Relaxed structures from a DFT study of an ordered monolayer of the phosphonic acid C6H6F9O3P (R-PO(OH)2 → RPO3H* + H*, R = 1H,1H,2H,2H-perfluorohexyl, H* on a surface anion) on bare wurtzite ZnO(10-10)

They can include metastable forms, forms that only their symmetry keeps from distorting, and reference structures, such as a clean host or a free molecule. Many lattices were held, and may come from another functional. Learned potentials proposed many of the starting structures, and made any amorphous part.

A slab (6 C, 9 F, 6 H, 19 O, 1 P and 16 Zn atoms), relaxed in rev-vdW-DF2 with the first 16 atoms held:
57
Lattice="-3.2257 5.1962 0 -3.2257 -5.1962 0 0 0 42" pbc="T T F"
O -4.84 1.972 1
O -1.615 1.972 1
Zn -4.844 0.163 1.344
Zn -1.618 0.163 1.344
Zn -3.227 -2.618 1.815
Zn -3.227 2.578 1.815
O -3.231 -0.655 1.964
O -3.231 4.541 1.964
O -3.223 -3.255 3.765
O -3.223 1.941 3.765
Zn -3.227 -0.017 3.878
Zn -3.227 5.179 3.878
Zn -4.836 2.556 4.675
Zn -1.61 2.556 4.675
O -4.839 -0.666 4.758
O -1.613 -0.666 4.758
Zn -1.609 -0.031 6.638
O -4.832 1.953 6.603
O -1.621 1.952 6.595
Zn -4.832 -0.03 6.652
Zn -3.23 -2.624 7.559
O -3.216 -0.631 7.624
Zn -3.223 2.524 7.616
O -3.223 4.515 7.581
O -3.27 -3.251 9.428
Zn -0.082 -0.031 9.431
Zn -3.12 -0.043 9.521
O -3.212 1.944 9.544
O -4.845 -0.648 10.356
Zn -1.659 -2.673 10.483
O -1.576 -0.724 10.5
Zn -1.611 2.542 10.514
H -4.898 -0.157 11.228
H -1.153 -0.381 11.87
O -5.221 1.357 12.06
O -4.338 -2.829 12.386
O -0.711 -0.136 12.807
P -3.329 -3.883 12.864
H -4.38 0.307 14.306
C -2.898 -3.588 14.583
H -2.464 -2.573 14.597
C -5.104 0.572 15.093
H -3.81 -3.576 15.197
H -5.61 -0.351 15.415
F -3.571 2.232 15.823
F -2.447 -0.275 15.906
C -4.314 1.142 16.254
C -3.321 0.125 16.895
F -5.162 1.597 17.242
F -4.035 -0.968 17.302
F -1.704 1.686 17.689
F -0.622 -0.878 17.838
C -2.475 0.636 18.105
C -1.506 -0.41 18.75
F -3.312 1.065 19.094
F -2.189 -1.449 19.276
F -0.815 0.2 19.74

A slab (6 C, 9 F, 6 H, 19 O, 1 P and 16 Zn atoms), relaxed in rev-vdW-DF2 with the first 16 atoms held:
57
Lattice="-3.2257 5.1962 0 -3.2257 -5.1962 0 0 0 42" pbc="T T F"
O -4.84 1.972 1
O -1.615 1.972 1
Zn -4.844 0.163 1.344
Zn -1.618 0.163 1.344
Zn -3.227 -2.618 1.815
Zn -3.227 2.578 1.815
O -3.231 -0.655 1.964
O -3.231 4.541 1.964
O -3.223 -3.255 3.765
O -3.223 1.941 3.765
Zn -3.227 -0.017 3.878
Zn -3.227 5.179 3.878
Zn -4.836 2.556 4.675
Zn -1.61 2.556 4.675
O -4.839 -0.666 4.758
O -1.613 -0.666 4.758
Zn -4.841 -0.027 6.649
Zn -1.614 -0.032 6.639
O -4.841 1.956 6.606
O -1.602 1.951 6.596
Zn -3.226 -2.671 7.618
O -3.227 -0.681 7.577
Zn -3.217 2.572 7.565
O -3.229 4.566 7.62
Zn -3.144 -0.031 9.425
O -3.176 1.944 9.433
O -3.241 -3.246 9.549
Zn -0.09 -0.034 9.513
O -4.826 -0.642 10.367
O -1.636 -0.73 10.469
Zn -4.789 2.517 10.487
Zn -1.614 2.546 10.533
H -4.783 -0.156 11.24
H -2.052 -0.371 11.79
O -4.48 1.379 12.086
O -2.131 2.367 12.399
O -2.519 -0.148 12.731
P -3.13 1.294 12.861
H -2.001 -2.48 14.175
C -3.508 1.408 14.614
H -3.907 0.407 14.847
C -4.532 2.49 15.001
H -2.566 1.514 15.172
H -4.038 3.429 15.295
F -2.87 -4.328 15.749
F -4.024 -1.86 15.77
C -2.13 -3.226 16.163
C -3.138 -2.207 16.769
F -2.447 -1.084 17.134
F -4.529 1.538 17.18
F -1.486 1.415 17.625
F -2.622 3.97 17.697
C -3.966 -2.699 18.001
C -4.956 -1.659 18.62
F -3.115 -3.073 19
F -4.293 -0.598 19.124
F -2.411 2.935 19.622

A slab (6 C, 9 F, 6 H, 19 O, 1 P and 16 Zn atoms), relaxed in rev-vdW-DF2 with the first 16 atoms held:
57
Lattice="6.4513 0 0 0 5.1962 0 0 0 42" pbc="T T F"
O 1.611 1.972 1
O 4.837 1.972 1
Zn 1.607 0.163 1.344
Zn 4.833 0.163 1.344
Zn 3.224 2.578 1.815
Zn 6.45 2.578 1.815
O 3.22 4.541 1.964
O 6.446 4.541 1.964
O 0.003 1.941 3.765
O 3.228 1.941 3.765
Zn 3.225 5.179 3.878
Zn 6.45 5.179 3.878
Zn 1.616 2.556 4.675
Zn 4.841 2.556 4.675
O 1.612 4.53 4.758
O 4.838 4.53 4.758
O 1.601 1.945 6.59
O 4.872 1.943 6.596
Zn 4.858 5.154 6.65
Zn 1.593 5.159 6.653
Zn 3.234 2.539 7.535
Zn 0.014 2.543 7.617
O 3.221 4.529 7.572
O 0.003 4.539 7.657
O 3.249 1.927 9.407
Zn 3.299 5.145 9.438
O 0.042 1.94 9.531
Zn 6.364 5.153 9.554
Zn 4.845 2.57 10.441
O 1.62 4.471 10.444
Zn 1.679 2.464 10.499
O 4.8 4.524 10.493
H 1.697 4.96 11.307
H 4.308 4.703 11.986
O 2.049 1.426 12.12
O 4.544 2.119 12.314
P 3.407 1.273 12.871
O 3.798 4.937 12.865
H 1.26 0.516 14.491
H 2.78 2.774 14.535
C 3.095 1.718 14.584
H 4.04 1.682 15.143
C 2.01 0.839 15.231
F 0.574 2.664 15.717
H 2.452 5.134 15.682
F 5.829 0.182 16.134
C 1.26 1.608 16.3
C 0.225 0.733 17.07
F 2.128 2.159 17.219
F 5.066 2.43 17.529
F 0.906 4.916 17.688
C 5.801 1.452 18.142
F 3.94 5.118 18.051
C 4.789 0.536 18.909
F 0.161 2.025 19.076
F 5.433 4.793 19.632
F 4.065 1.309 19.75

A slab (12 C, 18 F, 12 H, 46 O, 2 P and 40 Zn atoms), relaxed in rev-vdW-DF2 with the first 40 atoms held:
130
Lattice="-12.9026 5.1962 0 -3.2257 -5.1962 0 0 0 42" pbc="T T F"
O -8.066 -3.225 1
O -4.84 -3.225 1
O -14.517 1.971 1
O -11.291 1.972 1
O -8.066 1.972 1
Zn -14.521 0.163 1.344
Zn -11.295 0.163 1.344
Zn -8.07 0.163 1.344
Zn -4.844 0.163 1.344
Zn -1.618 0.163 1.344
Zn -6.453 -2.618 1.815
Zn -3.227 -2.618 1.815
Zn -12.904 2.578 1.815
Zn -9.678 2.578 1.815
Zn -6.453 2.578 1.815
O -12.908 -0.656 1.964
O -9.682 -0.656 1.964
O -6.457 -0.656 1.964
O -3.231 -0.656 1.964
O -12.908 4.541 1.964
O -6.449 -3.256 3.765
O -3.223 -3.256 3.765
O -12.9 1.941 3.765
O -9.674 1.941 3.765
O -6.449 1.941 3.765
Zn -12.903 -0.017 3.878
Zn -9.678 -0.017 3.878
Zn -6.452 -0.017 3.878
Zn -3.227 -0.017 3.878
Zn -12.903 5.179 3.878
Zn -8.061 -2.64 4.675
Zn -4.836 -2.64 4.675
Zn -14.513 2.556 4.675
Zn -11.287 2.556 4.675
Zn -8.061 2.556 4.675
O -11.29 -0.666 4.758
O -8.065 -0.666 4.758
O -4.839 -0.666 4.758
O -1.613 -0.666 4.758
O -11.29 4.53 4.758
O -8.03 -3.249 6.587
O -4.831 -3.245 6.595
Zn -4.83 -0.031 6.641
O -14.531 1.932 6.586
O -8.049 1.949 6.582
O -11.285 1.961 6.618
Zn -14.508 -0.057 6.658
Zn -11.305 -0.032 6.66
Zn -8.043 -0.034 6.651
Zn -1.622 -0.026 6.652
Zn -6.428 2.575 7.531
Zn -6.433 -2.67 7.611
Zn -3.228 -2.609 7.56
O -6.433 -0.681 7.593
O -9.668 -0.636 7.578
O -3.227 -0.622 7.647
Zn -12.935 2.516 7.564
Zn -9.638 2.569 7.56
O -12.914 4.508 7.589
O -12.91 -0.638 7.656
O -3.204 -3.21 9.437
Zn -16.073 0.027 9.416
O -6.389 1.945 9.386
O -6.416 -3.255 9.531
Zn -9.773 -0.061 9.48
Zn -6.329 -0.023 9.45
O -12.945 1.929 9.509
O -9.627 1.925 9.478
Zn -12.866 -0.077 9.635
Zn -3.339 -0.043 9.557
Zn -11.27 2.661 10.105
O -8.034 -0.631 10.324
Zn -8.042 -2.637 10.423
O -1.596 -0.641 10.384
Zn -4.797 -2.638 10.54
O -11.268 -0.707 10.473
Zn -14.525 2.544 10.507
Zn -7.983 2.579 10.458
O -11.336 4.525 10.467
O -4.869 -0.692 10.582
H -8.001 -0.165 11.205
H -1.549 -0.172 11.263
H -15.021 -0.426 11.855
O -7.662 1.405 12.032
O -4.468 -3.788 12.133
H -5.332 -0.315 12.079
O -8.501 -2.821 12.282
O -2.052 -2.935 12.368
O -15.499 -0.217 12.773
P -3.107 -3.931 12.876
P -6.346 1.44 12.857
O -5.778 -0.03 12.975
H -10.22 -1.203 13.376
H -8.522 3.263 13.908
C -10.705 -1.75 14.204
F -10.492 1.257 14.246
F -12.511 0.347 14.325
H -4.857 -2.041 14.41
H -3.17 -1.483 14.356
C -6.755 2.11 14.478
C -3.374 -3.635 14.629
C -3.855 -2.195 14.843
H -4.111 -4.367 14.998
H -7.389 1.415 15.049
H -5.814 2.268 15.026
F -13.103 2.976 14.997
H -2.417 -3.821 15.141
C -11.369 0.565 15.052
C -10.709 -0.815 15.392
F -11.043 3.611 15.442
F -3.767 0.46 15.741
F -9.417 -0.555 15.817
C -12.113 2.94 15.922
F -5.777 -0.391 16.178
C -3.914 -1.844 16.314
C -11.747 1.461 16.273
F -11.379 -1.37 16.463
C -4.458 -0.405 16.56
F -2.657 -1.927 16.885
F -12.836 0.917 16.892
F -4.725 -2.728 16.995
F -12.541 3.566 17.04
F -10.703 1.494 17.152
F -7.895 -2.747 17.391
C -4.36 0.145 18.017
F -6.436 1.364 18.125
F -3.047 0.34 18.33
C -5.098 1.503 18.261
F -4.894 -0.767 18.881
F -4.834 1.923 19.517

A slab (12 C, 18 F, 12 H, 46 O, 2 P and 40 Zn atoms), relaxed in rev-vdW-DF2 with the first 40 atoms held:
130
Lattice="3.2257 10.3924 0 -6.4513 5.1962 0 0 0 42" pbc="T T F"
O -1.615 1.972 1
O -4.84 7.168 1
O -1.615 7.168 1
O 1.611 7.168 1
O -1.615 12.364 1
Zn -4.844 5.359 1.344
Zn -1.618 5.359 1.344
Zn 1.607 5.359 1.344
Zn -1.618 10.555 1.344
Zn 1.607 10.555 1.344
Zn -0.001 2.578 1.815
Zn -3.227 7.774 1.815
Zn -0.001 7.774 1.815
Zn -3.227 12.97 1.815
Zn -0.001 12.97 1.815
O -3.231 4.541 1.964
O -0.005 4.541 1.964
O -3.231 9.737 1.964
O -0.005 9.737 1.964
O -3.231 14.933 1.964
O 0.003 1.941 3.765
O -3.223 7.137 3.765
O 0.003 7.137 3.765
O -3.223 12.333 3.765
O 0.003 12.333 3.765
Zn -3.227 5.179 3.878
Zn -0.001 5.179 3.878
Zn -3.227 10.376 3.878
Zn -0.001 10.376 3.878
Zn -3.227 15.572 3.878
Zn -1.61 2.556 4.675
Zn -4.836 7.752 4.675
Zn -1.61 7.752 4.675
Zn 1.616 7.752 4.675
Zn -1.61 12.948 4.675
O -4.839 4.53 4.758
O -1.613 4.53 4.758
O -4.839 9.726 4.758
O -1.613 9.726 4.758
O 1.612 9.726 4.758
O -1.627 1.959 6.588
Zn -4.835 5.163 6.647
O -4.848 7.144 6.585
O -1.609 7.15 6.628
O 1.619 7.136 6.584
Zn -4.828 10.352 6.647
Zn 1.579 10.373 6.645
O -1.583 12.328 6.588
Zn -1.632 5.155 6.664
Zn -1.597 10.345 6.653
Zn -3.207 12.941 7.531
Zn -0.013 2.575 7.56
O -3.249 4.561 7.645
O 0.01 4.565 7.597
Zn -3.256 7.717 7.581
Zn 0.035 7.734 7.584
O -3.219 9.708 7.601
Zn 0.01 12.96 7.607
O -3.245 14.924 7.558
O -0.001 9.722 7.651
O -0.004 1.949 9.415
Zn 3.2 10.39 9.395
O -3.195 12.345 9.406
Zn -0.08 5.12 9.507
O -3.289 7.123 9.527
O 0.078 7.121 9.526
Zn -3.146 10.38 9.454
Zn -0.075 10.372 9.547
O 0.026 12.331 9.49
Zn -3.196 5.115 9.593
Zn -1.603 7.796 10.171
O -4.913 4.533 10.43
O -1.609 4.499 10.44
O -4.805 9.74 10.4
O 1.599 9.668 10.424
Zn -1.583 12.93 10.425
Zn -4.896 7.705 10.521
Zn 1.704 7.686 10.539
O -1.639 9.67 10.496
Zn -1.59 2.594 10.557
H -4.779 10.135 11.308
H 1.665 10.23 11.264
H -5.202 4.756 11.432
H -2.129 9.895 11.983
O -1.403 1.341 12.05
O -4.287 11.928 12.172
O -5.518 7.558 12.328
O -1.751 12.46 12.284
F -3.21 5.996 12.604
O -5.92 5.028 12.69
F -0.872 6.954 12.696
P -0.026 1.247 12.817
O -2.62 10.135 12.861
P -2.929 11.692 12.878
F -2.098 4.257 13.355
F 0.542 5.012 13.746
C -2.51 5.507 13.651
C -1.307 6.479 13.918
H 0.904 11.034 14.399
C -0.387 1.637 14.545
F 0.921 7.975 14.494
H -0.697 2.691 14.567
C -0.096 5.822 14.643
F -1.778 7.529 14.641
C -3.033 12.146 14.618
H -3.108 13.245 14.632
F -3.315 5.453 14.732
H -2.048 11.891 15.038
H -5.905 6.744 15.123
C 1.736 11.132 15.115
C 0.918 6.832 15.276
H 2.116 10.12 15.322
H -4.114 10.39 15.341
C -4.116 11.483 15.481
F -0.586 5.02 15.646
F -2.763 2.482 16.126
F -0.656 10.193 16.197
C 1.167 11.708 16.393
F 0.375 7.203 16.49
H -3.882 11.669 16.54
C 0.203 10.731 17.127
F -1.057 1.651 17.282
F 0.955 9.715 17.653
F -1.644 12.126 17.703
C -0.67 11.342 18.267
F -2.097 9.416 18.413
F 0.101 12.12 19.077
C -1.398 10.294 19.171
F -0.521 9.614 19.937
F -2.263 10.947 19.982

A slab (12 C, 18 F, 12 H, 46 O, 2 P and 40 Zn atoms), relaxed in rev-vdW-DF2 with the first 40 atoms held:
130
Lattice="-12.9026 5.1962 0 -3.2257 -5.1962 0 0 0 42" pbc="T T F"
O -8.066 -3.225 1
O -4.84 -3.225 1
O -14.517 1.971 1
O -11.291 1.972 1
O -8.066 1.972 1
Zn -14.521 0.163 1.344
Zn -11.295 0.163 1.344
Zn -8.07 0.163 1.344
Zn -4.844 0.163 1.344
Zn -1.618 0.163 1.344
Zn -6.453 -2.618 1.815
Zn -3.227 -2.618 1.815
Zn -12.904 2.578 1.815
Zn -9.678 2.578 1.815
Zn -6.453 2.578 1.815
O -12.908 -0.656 1.964
O -9.682 -0.656 1.964
O -6.457 -0.656 1.964
O -3.231 -0.656 1.964
O -12.908 4.541 1.964
O -6.449 -3.256 3.765
O -3.223 -3.256 3.765
O -12.9 1.941 3.765
O -9.674 1.941 3.765
O -6.449 1.941 3.765
Zn -12.903 -0.017 3.878
Zn -9.678 -0.017 3.878
Zn -6.452 -0.017 3.878
Zn -3.227 -0.017 3.878
Zn -12.903 5.179 3.878
Zn -8.061 -2.64 4.675
Zn -4.836 -2.64 4.675
Zn -14.513 2.556 4.675
Zn -11.287 2.556 4.675
Zn -8.061 2.556 4.675
O -11.29 -0.666 4.758
O -8.065 -0.666 4.758
O -4.839 -0.666 4.758
O -1.613 -0.666 4.758
O -11.29 4.53 4.758
O -8.035 -3.249 6.586
O -4.832 -3.246 6.596
Zn -4.833 -0.031 6.64
O -14.53 1.929 6.587
O -11.289 1.961 6.622
O -8.053 1.951 6.584
Zn -14.508 -0.059 6.658
Zn -11.307 -0.031 6.66
Zn -8.047 -0.032 6.651
Zn -1.622 -0.027 6.651
Zn -6.43 2.577 7.534
Zn -6.437 -2.67 7.607
Zn -3.226 -2.612 7.562
O -6.436 -0.681 7.589
O -9.67 -0.635 7.58
O -3.229 -0.626 7.639
Zn -12.939 2.512 7.575
Zn -9.641 2.567 7.566
O -12.915 4.504 7.587
O -12.909 -0.639 7.657
O -3.199 -3.213 9.44
Zn -16.075 0.023 9.413
Zn -6.333 -0.022 9.445
O -6.39 1.945 9.389
O -6.427 -3.257 9.525
Zn -9.775 -0.065 9.485
Zn -3.336 -0.045 9.546
O -12.959 1.93 9.529
O -9.633 1.923 9.485
Zn -12.863 -0.078 9.636
Zn -11.277 2.657 10.115
O -8.034 -0.632 10.325
Zn -8.046 -2.636 10.433
O -1.599 -0.646 10.375
Zn -4.803 -2.641 10.521
O -11.27 -0.715 10.476
Zn -14.538 2.548 10.54
Zn -7.984 2.571 10.467
O -11.334 4.526 10.461
O -4.868 -0.696 10.568
H -7.996 -0.164 11.205
H -1.555 -0.154 11.245
H -14.999 -0.397 11.834
H -5.304 -0.32 12.041
O -7.645 1.385 12.033
O -4.486 -3.823 12.094
O -8.502 -2.812 12.296
O -2.122 -2.873 12.406
O -15.464 -0.185 12.761
P -3.14 -3.926 12.874
P -6.328 1.419 12.858
O -5.737 -0.042 12.951
H -10.38 -1.307 13.376
F -11.354 0.853 13.922
H -8.606 3.113 14.037
H -5.247 -2.478 14.226
C -10.776 -1.854 14.248
C -6.758 2.038 14.494
C -3.513 -3.742 14.622
H -3.81 -1.574 14.745
H -4.051 -4.662 14.907
C -4.376 -2.507 14.899
H -7.358 1.302 15.046
F -12.922 2.948 14.988
H -5.825 2.222 15.052
H -2.568 -3.723 15.184
F -12.918 -0.01 15.239
C -11.602 0.371 15.186
C -10.714 -0.892 15.411
F -9.414 -0.443 15.594
F -6.705 -1.146 15.656
F -10.243 2.222 15.813
C -11.373 1.551 16.188
C -12.541 2.591 16.238
C -4.889 -2.521 16.324
F -5.648 -3.66 16.554
F -11.101 -1.492 16.587
C -5.789 -1.299 16.666
F -4.996 -0.178 16.687
F -13.611 2.082 16.89
F -12.126 3.697 16.894
F -3.841 -2.545 17.219
F -11.197 1.07 17.451
F -7.66 0.722 17.602
F -7.695 -2.163 17.8
C -6.588 -1.392 18.01
C -7.066 -0.013 18.574
F -5.821 -1.979 18.973
F -6.029 0.688 19.078
F -7.963 -0.227 19.562

A slab (6 C, 9 F, 6 H, 27 O, 1 P and 24 Zn atoms), relaxed in rev-vdW-DF2 with the first 24 atoms held:
73
Lattice="-6.4513 5.1962 0 -3.2257 -5.1962 0 0 0 42" pbc="T T F"
O -4.84 -3.225 1
O -8.066 1.972 1
O -4.84 1.972 1
Zn -8.07 0.163 1.344
Zn -4.844 0.163 1.344
Zn -1.618 0.163 1.344
Zn -3.227 -2.618 1.815
Zn -6.453 2.578 1.815
Zn -3.227 2.578 1.815
O -6.457 -0.655 1.964
O -3.231 -0.655 1.964
O -6.457 4.541 1.964
O -3.223 -3.256 3.765
O -6.449 1.941 3.765
O -3.223 1.941 3.765
Zn -6.452 -0.017 3.878
Zn -3.227 -0.017 3.878
Zn -6.452 5.179 3.878
Zn -4.836 -2.64 4.675
Zn -8.061 2.556 4.675
Zn -4.836 2.556 4.675
O -8.065 -0.666 4.758
O -4.839 -0.666 4.758
O -1.613 -0.666 4.758
O -4.826 -3.24 6.618
Zn -8.06 -0.02 6.642
O -4.845 1.924 6.58
O -8.056 1.958 6.588
Zn -4.821 -0.061 6.656
Zn -1.631 -0.034 6.663
Zn -3.19 -2.634 7.586
O -6.455 -0.696 7.573
Zn -3.252 2.511 7.564
Zn -6.443 2.587 7.55
O -6.444 4.568 7.587
O -3.23 -0.645 7.661
Zn -6.386 0.025 9.397
O -6.424 1.976 9.417
O -3.175 -3.275 9.507
Zn -0.105 -0.066 9.496
O -3.264 1.924 9.507
Zn -3.192 -0.08 9.638
Zn -4.823 -2.55 10.14
O -8.036 -0.643 10.337
O -4.887 -0.676 10.467
O -1.601 -0.702 10.487
Zn -8.009 2.589 10.543
Zn -4.852 2.558 10.476
H -8.003 -0.156 11.21
H -5.326 -0.402 11.803
O -7.688 1.361 12.075
O -5.316 2.32 12.341
O -5.777 -0.17 12.749
P -6.34 1.288 12.839
F -5.52 -2.959 13.009
F -3.638 -4.706 13.759
F -1.916 -1.708 13.769
C -5.544 -2.817 14.36
H -5.664 3.534 14.378
F -3.42 0.316 14.467
C -6.559 1.569 14.62
F -6.646 -2.117 14.712
F -4.456 -2.142 14.763
C -1.247 -1.385 14.93
C -1.056 0.153 14.921
H -7.527 1.152 14.938
C -2.378 0.983 15.04
C -6.403 3.044 15.028
H -5.77 0.977 15.107
F -3.459 -4.691 15.964
F -2.082 -1.693 15.994
H -6.048 3.127 16.066
F -2.665 1.172 16.364

A slab (6 C, 9 F, 6 H, 27 O, 1 P and 24 Zn atoms), relaxed in rev-vdW-DF2 with the first 24 atoms held:
73
Lattice="9.677 0 0 0 5.1962 0 0 0 42" pbc="T T F"
O 1.611 1.972 1
O 4.837 1.972 1
O 8.062 1.972 1
Zn 1.607 0.163 1.344
Zn 4.833 0.163 1.344
Zn 8.059 0.163 1.344
Zn 3.224 2.578 1.815
Zn 6.45 2.578 1.815
Zn 9.676 2.578 1.815
O 3.22 4.541 1.964
O 6.446 4.541 1.964
O 9.671 4.541 1.964
O 0.003 1.941 3.765
O 3.228 1.941 3.765
O 6.454 1.941 3.765
Zn -0.001 5.179 3.878
Zn 3.225 5.179 3.878
Zn 6.45 5.179 3.878
Zn 1.616 2.556 4.675
Zn 4.841 2.556 4.675
Zn 8.067 2.556 4.675
O 1.612 4.53 4.758
O 4.838 4.53 4.758
O 8.064 4.53 4.758
O 1.597 1.943 6.586
O 4.854 1.944 6.586
O 8.07 1.953 6.621
Zn 1.57 5.16 6.64
Zn 4.878 5.16 6.64
Zn 8.068 5.155 6.678
Zn 3.225 2.536 7.541
O 3.224 4.518 7.503
Zn 0.02 2.561 7.591
Zn 6.439 2.562 7.579
O 0.002 4.55 7.669
O 6.451 4.55 7.658
Zn 3.221 5.162 9.329
O 3.22 1.927 9.413
O 0.037 1.946 9.519
O 6.423 1.945 9.502
Zn 6.495 5.165 9.593
Zn 9.633 5.166 9.606
Zn 8.065 2.699 10.193
O 1.657 4.493 10.387
O 4.794 4.494 10.368
Zn 1.652 2.487 10.538
Zn 4.803 2.489 10.506
O 8.061 4.544 10.511
H 2.047 4.771 11.305
H 4.405 4.77 11.292
O 3.246 5.101 12.274
O 1.945 2.081 12.386
O 4.542 2.084 12.356
P 3.247 1.355 12.812
H 4.745 4.834 14.464
C 3.301 1.271 14.613
H 2.407 0.711 14.934
H 5.459 1.215 14.882
C 4.591 0.561 15.049
H 3.237 2.285 15.036
F 6.122 3.607 16.283
C 4.554 0.169 16.511
F 6.907 0.45 16.686
F 3.568 4.415 16.727
C 5.907 4.761 17.002
F 4.245 1.253 17.302
F 7.737 2.739 18.275
C 6.029 4.427 18.521
F 8.392 4.768 18.807
F 5.076 3.511 18.852
C 7.413 3.851 18.971
F 5.826 0.368 19.251
F 7.338 3.531 20.283
